Computed values

Formula & Symmetry & Functional & Transverse speed of sound in a polycrystal [km/s] & Elastic Debye temperature [K] \\
\hline
Ag2Ga2La3NiSn & Amm2 & SevenNet-l3i5 (machine-learned potential) & 1.409 & 164.0 \\
ordered YAgSe0.25S0.75Te & Pm & MACE-MPA-0 (machine-learned potential) & 1.741 & 195.4 \\